Calculated properties

compound; space group; system; method; remark; result
a free-standing (100) film of 6 cation layers cut from polar orthorhombic (Pca21) ZrO2; -; polar axis c, 1×2 cell, bare, doped with 2 Al for Zr and 1 O vacancy per 51 Å² cell, dopants in the outermost cation layer; r²SCAN+rVV10; "not checked against measurements; the k-mesh can miss a band edge"; "ionisation energy (face near the dopants) 7.90 eV; ionisation energy (far face) 7.37 eV; electron affinity (face near the dopants) 4.09 eV; electron affinity (far face) 3.57 eV; calculated band gap (counting any surface states) 3.81 eV"
interstitial H near the interface of Si3N4 on Si(001); -; 1.5 Å into the amorphous Si3N4 from interface 1, bonded to 1 N at charge +1, bonded to 1 Si at charge -1; HSE06; one site in one model; "net spin moment (charge state +1) 0.00 μB; length of the H atom's shortest bond, to N (charge state +1) 1.021 Å; intrinsic atomic orbital (IAO) charge of the H atom (charge state +1) 0.33 e"
hydroxylated monoclinic HfO₂(1̄11) surface (2.3 terminal OH/nm², 2.3 bridging OH/nm²); -; "Cl atom (in Cl4Ta; bonded to Ta; one of 2 alike) of the adsorbed product of the step O-H* + TaCl5 → O-TaCl4* + HCl, at a coverage of 0.76/nm²"; PBEsol ΔSCF on r²SCAN+rVV10 geometries; "not checked against measurements; the product may have lower forms"; core-level Cl 2p3/2 binding-energy shift (relative to Cl bonded to Ta in gaseous TaCl5, the mean over its unlike such atoms) -2.31 eV
elementary step CH₃CHCH* → CH₃CCH* + H* at the Al/Ir-terminated (110) surface of IrAl; -; -; RPBE//rev-vdW-DF2; not checked against measurements; reaction energy (each species adsorbed separately) -0.47 eV
amorphous MoO₃ slab with a surface OH density of 4.1 per nm², modeling the native oxide on molybdenum; -; "reaction [C2H5O]* + Hf(NMe2)4 → NMe2* + [C2H5O]Hf(NMe2)3 (Hf(NMe2)4 = tetrakis(dimethylamido)hafnium) at a full inhibitor layer of ethanol (bound by EtOH + OH* → C2H5O* + H2O; 3.4 per nm²), less one molecule per cell,, in-plane cell area 1.46 nm², pressure of the gas 10 Pa"; transition-state theory on optB88-vdW//r²SCAN+rVV10; "not checked against measurements; a higher saddle may lie on the way; a structure isn't fully relaxed; from a constrained structure, not a true saddle; one patch of a glass that a learned potential made; with estimated vibrations"; "log10 of the net rate per site in s⁻¹, ignoring competing reactions (150 °C) 2.7; log10 of the net rate per site in s⁻¹, ignoring competing reactions (250 °C) 4.1; log10 of the net rate per site in s⁻¹, ignoring competing reactions (350 °C) 4.0"
molybdenum disilicide; I4/mmm, #139; (1 0 1) slab, outer planes as cut: Si/Mo/Si/Si at depths of 0.0/1.0/2.0/3.0 Å, axes: 3.2 × 3.2 × 7.9 Å; optB88-vdW//rev-vdW-DF2; not checked against measurements; surface energy 2.19 J/m2
electron-induced heterolysis Ga(SiH₃)₃ → Ga(SiH₃)₂⁺ + SiH₃⁻ in the gas phase; -; -; B2GP-PLYP-D3(BJ)//ωB97X-D3(BJ); not checked against measurements; thermochemical threshold energy at 0 K 7.70 eV
gas-phase reaction SiMe2F2 → SiMe2F + F; -; -; a collision-limit estimate on ωB97M-V//PBE0-D3(BJ); not checked against measurements; "log10 of an upper bound on the high-pressure rate constant in s⁻¹ (200 °C) -57.7; log10 of an upper bound on the high-pressure rate constant in s⁻¹ (300 °C) -44.5; log10 of an upper bound on the high-pressure rate constant in s⁻¹ (400 °C) -35.2"
clean Cu(111); -; reaction Si2Cl6 → Si2Cl5* + Cl*, surface cell area 0.88 nm²; rev-vdW-DF2//r²SCAN+rVV10; "r2SCAN+rVV10 missed its lab check on barriers; a lower, reacted state exists"; activation barrier (from the adsorbed state) 0.74 eV
elementary step CH₃NCH* + * → CH₃N* + CH* on Al-terminated RuAl(100); -; -; optB88-vdW//rev-vdW-DF2; the same calculation in rev-vdW-DF2 missed its lab check; activation barrier from the adsorbed reactant 1.42 eV
amorphous InGaZnO4 (cooled at 270 K/ps); -; "Zn atom (bonded to 5 O; 3.46 Å from the defect) at an O vacancy (charge 0; the missing O was bonded to 2 Ga and 1 Zn; nearest metals Zn at 1.6 Å, Ga at 1.8 Å, Ga at 1.8 Å, Zn at 3.2 Å and In at 3.4 Å)"; r²SCAN; "not checked against measurements; a learned potential made the glass; with the core hole its sign may differ"; "initial-state Zn 1s binding-energy shift (relative to its element's mean in the defect-free film) 0.10 eV; initial-state Zn 1s binding-energy shift (relative to the same atom without the defect) 0.15 eV"
LiPtGa₂; Fm3̄m, #225; r2SCAN-relaxed structure; GGA-PBEsol; -; product ρλ of resistivity and mean free path (constant mean free path) 11.1 ×10⁻¹⁶ Ω m²
silicon carbide; P6₃mc, #186; interstitial Na at the single Shockley stacking fault (3,1) on (0001), 4H crystal, Zhdanov numbers ordered toward the Si face, Q = +1, vs. the same defect at its minimum-energy bulk position on the energetically favored side of the polar fault; HSE06 on r²SCAN geometries (VASP); "not checked against measurements; uncertain by about 0.005 eV from the potential step across the fault"; "site energy (2.2 Å from the fault's middle towards the anion face, beside 4 C) 1.405 eV; site energy (5.0 Å from the fault's middle towards the cation face, beside 3 C and 3 Si) 0.007 eV"
magnesium- and silicon-codoped wurtzite AlN, with 8.33% and 8.33% of cation sites occupied, respectively; -; (0001) film, 0% biaxial strain, one Al₄₀Mg₄Si₄N₄₈ SQS; r²SCAN+rVV10; -; "effective coordination number of N 3.8; mean bond length of N 1.880 Å"
Y-doped rutile TiO₂ with 2 Y replacing Ti and 1 O vacancy per 12 formula units; -; lowest arrangement found, stress-free, space group Pm, the ideal rutile cell's axes a ≤ b, single domain at 0 K and fixed strain; GGA-PBEsol; "the same calculation in r2SCAN+rVV10 missed its lab check; the rutile cell can't hold a distortion that may lower it; a very soft mode makes the permittivity uncertain along one axis; functionals disagree on whether it's polar; the soft mode is very sensitive to the pseudopotentials; the cell is polar, so this may be a frozen ferroelectric's response; its symmetry isn't settled; undoped rutile TiO2 comes out much too soft"; "lowest principal static permittivity 21.6; middle principal static permittivity 47.5; lower bound on the highest principal static permittivity 100"
wurtzite AlN with B on 16.7% of the cation sites; -; (0001) film at -2% biaxial strain, one quasi-random Al40B8N48 cell, uniform polarization reversal through the layered hexagonal structure; LDA; not checked against measurements; "switching barrier 454.7 meV per formula unit; energy of the reversed state relative to the start, with the dopants left in place 1.0 meV per formula unit"
clean TiN(100); -; "reaction [C4H3S]* + Ru(EtCp)2 → EtCp* + [C4H3S]Ru(EtCp)* (Ru(EtCp)2 = bis(ethylcyclopentadienyl)ruthenium) at a full inhibitor layer of thiophene (bound by thiophene → C4H3S* + ½ H2; 3.9 per nm²), less one molecule per cell,, in-plane cell area 1.78 nm², pressure of the gas 10 Pa"; transition-state theory on r²SCAN+rVV10; "not checked against measurements; from a constrained structure, not a true saddle; with estimated vibrations"; "log10 of the prefactor of the reaction from the adsorbed state in s⁻¹ (250 °C) 13.5; log10 of the rate constant of the reaction from the adsorbed state in s⁻¹ (250 °C) -22.8"
antipolar orthorhombic (Pbca) ZrO2 with Ce on 6.25% of the cation sites, with the dopants filling adjacent cation planes in turn, normal to the polar phase's c axis; -; fully relaxed Zr₃₀Ce₂O₆₄ supercell; r²SCAN; not checked against measurements; energy relative to the polar Pca21 phase -7.1 meV per formula unit
wet-etch step in which aqueous HF₂⁻ breaks the Ga-N bond of the GaN cluster model Ga(OH)₂(H₂O)-NHGa(OH)₂(H₂O); -; 1 M etchant, 3 more waters treated explicitly, bond from the metal to the incoming group forms first; ωB97M-V/SMD//B3LYP-D4; "this method missed its lab check; includes the metal's uptake of water; the metal may hold too few waters; forms with a further bridge, which can be much lower, were left out"; electronic energy of the product complex relative to the separated reactants -119.4 kJ/mol
zinc-blende ZnSe; F4̄3m, #216; point defect P_Zn; r²SCAN with HSE06 band edges; -; lowest stable charge -1 e
MoS₂/WS₂/MoS₂ trilayer with AbA CaC AbA stacking; -; stacking listed bottom to top, anions in uppercase, layers strained to a common in-plane lattice constant; rev-vdW-DF2; not checked against measurements; calculated band gap 1.11 eV
diamond-cubic germanium; -; C_Ge–Vac_Ge center, net spin moment: 2 μB for charge -2, 1 μB for charge -3; r²SCAN; "the spin is unsure; depends on the cell's size; one charge would lose its carrier to a band; such barriers missed their lab check, and real ones can be far lower"; "classical capture barrier from the configuration-coordinate curves (electron capture at charge -2) 0.06 eV; Marcus capture barrier (electron capture at charge -2) 0.06 eV; Marcus capture barrier (hole capture at charge -3) 1.20 eV"
wurtzite AlN; P63mc; Mg on Al's site next to interstitial H, charge 0, atom: N with 1 H at 1.03 Å, 3 Al at 1.95 to 1.96 Å and 1 Mg at 2.13 Å, 1.0 Å from the defect; HSE06 ΔSCF on r²SCAN geometries; such values missed their lab check; core-level N 1s binding-energy shift (relative to the perfect crystal) 1.55 eV
clean α-Al₂O₃(0001) surface; -; ordered monolayer of the phosphonic acid C8H19O3P (R-PO(OH)2 → RPO3H* + H*, R = octyl, H* on a surface anion); BEEF-vdW on rev-vdW-DF2 geometries; "not checked against measurements; a small difference, which magnifies errors; at one density or more, protons moved, so the layer isn't quite the equation's product; at one density or more, includes a rearrangement of the surface"; "reaction energy per added molecule (on going from 2.56 to 3.41 per nm², negative if favourable) -2.0 eV; reaction energy per added molecule (on going from 3.41 to 5.11 per nm², negative if favourable) -1.8 eV"